{"compound": "BeTe", "space_group": "F-43m", "system": "+0.5% uniaxial strain along [001]", "method": "HSE06", "theoretical minimum direct band gap [eV]": 4.484, "expt.": "unstrained BeTe (F-43m): smallest direct gap = 4.2 eV"}
{"compound": "cubic Hf3N4", "space_group": "I-43d", "system": "uniaxial strain ∥ [110]: +1.5%", "method": "HSE06", "theoretical minimum direct band gap [eV]": 1.923, "expt.": "unstrained Hf3N4 (cubic (c-Hf3N4), I-43d): band gap = 1.8 eV"}
{"compound": "Be3Hg2ZnS6", "space_group": "P3m1", "method": "sX-LDA", "theoretical minimum direct band gap [eV]": 0.979}
{"compound": "BeZnTe2", "space_group": "P3m1", "method": "HSE06", "theoretical minimum direct band gap [eV]": 2.776}
{"compound": "PbZnS2", "space_group": "Pmn21", "method": "LDA", "theoretical minimum direct band gap [eV]": 1.667}
{"compound": "CaHg2Cd2S5", "space_group": "Imm2", "method": "PBEsol", "theoretical minimum direct band gap [eV]": 0.634}
{"compound": "NbVO5", "space_group": "Pnma", "method": "HSE06", "theoretical minimum direct band gap [eV]": 3.404}
{"compound": "Ag2SbAlTe4", "space_group": "I-4", "method": "r²SCAN+D3(BJ)-ATM", "theoretical minimum direct band gap [eV]": 1.113}